{"compound": "bare TiN(100)", "system": "reaction Ru(tmm)(CO)3 → Ru(tmm)(CO)2* + CO* (Ru(tmm)(CO)3 = tricarbonyl(trimethylenemethane)ruthenium) at a full inhibitor layer of imidazole (bound by imidazole → C3H3N2* + ½ H2; 3.9 per nm²), less one molecule per cell,, 1.78 nm² cell", "method": "r2SCAN+rVV10", "remark": "not checked against measurements; from a constrained structure, not a true saddle; the inhibitors move aside, over an unknown barrier; the top may be a constrained point on the way into the layer", "TS energy relative to separated reactants [eV]": -0.31, "ΔETS = ETS(with inhibitor) − ETS(without inhibitor), best site on each surface [eV]": 0.46}
{"compound": "hydroxylated (-111) surface of monoclinic HfO2 with terminal and bridging OH coverages of 2.3 and 2.3 nm⁻², respectively", "system": "reaction Ru(dmbd)(CO)3 → RuC9H10O3* (in which the surface's O-H bond parts; Ru(dmbd)(CO)3 = tricarbonyl(2,3-dimethylbutadiene)ruthenium), 1.31 nm² surface unit cell, gas-phase pressure of 10 Pa", "method": "transition-state theory on ωB97M-V//r2SCAN+rVV10", "remark": "r2SCAN+rVV10 missed its lab check on sticking probabilities; the product can fall back, so it assumes a further step that takes 1 s", "lg(r_net / s⁻¹) per site, competing pathways excluded, T = 150 °C": -6.4, "lg(r_net / s⁻¹) per site, competing pathways excluded, T = 250 °C": -8.3, "lg(r_net / s⁻¹) per site, competing pathways excluded, T = 350 °C": -9.6, "lg(r_net / s⁻¹) per site, competing pathways excluded, T = 450 °C": -10.5}
{"compound": "amorphous Al2O3 film surface with an areal OH density of 7.2/nm²", "system": "MoO2Cl2 adsorbed on a full inhibitor layer of octylphosphonic acid (bound by OctPO3H2 → OctPO3H2*; 4.5 per nm²), 1.11 nm² supercell", "method": "transition-state theory on optB88-vdW//r2SCAN+rVV10", "remark": "not checked against measurements; one patch of a glass that a learned potential made; the reference layer relaxed to a lower form; the slab has a lower form; with estimated vibrations", "log10[k_des,mol (s⁻¹)] at 250 °C": 12.8}
{"compound": "methylated a-SiO2 (SiOCH model) with 2.8 Si-CH3 and 1.4 OH per nm²", "system": "reaction O-H* + Ru(acac)2(CO)2 → O-Ru(acac)(CO)2* + Hacac (Ru(acac)2(CO)2 = bis(acetylacetonato)dicarbonylruthenium) at a full inhibitor layer of acetic acid (bound by AcOH + OH* → C2H3O2* + H2O; 0.7 per nm²), 1.45 nm² surface unit cell, gas-phase pressure of 10 Pa", "method": "transition-state theory on HSE06-D3(BJ)//r2SCAN+rVV10", "remark": "not checked against measurements; crowded by its periodic images; from a constrained structure, not a true saddle; one patch of a glass that a learned potential made; the slab may have a lower form; the top may be a constrained point on the way into the layer; with estimated vibrations", "lg(r_net / s⁻¹) per site, competing pathways excluded, T = 150 °C": -15.5, "lg(r_net / s⁻¹) per site, competing pathways excluded, T = 250 °C": -13.1, "lg(r_net / s⁻¹) per site, competing pathways excluded, T = 350 °C": -11.5}